{"formula": "a Si vacancy near the interface of nitrided SiO2 on Si0.75Ge0.25(110) strained to Si", "case": "8.5 Å into the Si0.75Ge0.25 from interface 1, at a site bonded to 3 Ge + 1 Si", "xc": "DFT-HSE06", "remark": "one site in one model; this method missed its lab check", "vertical charge transition level above the Si₀.₇₅Ge₀.₂₅ VBM (charge -1 → -2) [eV]": 0.96, "relaxation energy after the vertical transition from charge -1 to -2 [eV]": 0.15, "vertical charge transition level above the Si₀.₇₅Ge₀.₂₅ VBM (charge -2 → -1) [eV]": 0.58, "relaxation energy after the vertical transition from charge -2 to -1 [eV]": 0.22, "mass-weighted atomic displacement on charge capture or emission, ΔQ (-1/-2) [amu^½ Å]": 5.4}